K2MnF6 (space group P63mc)
functional: r2SCAN+U
phonon cutoff frequency: 682 cm^-1
phonon band center: 271 cm^-1
Debye temperature θ_D from the average phonon frequency: 521 K
largest phonon band gap: 157 cm^-1
vibrational zero-point energy: 50.5 meV per atom
specific heat at constant volume at 298 K: 0.761 J g⁻¹ K⁻¹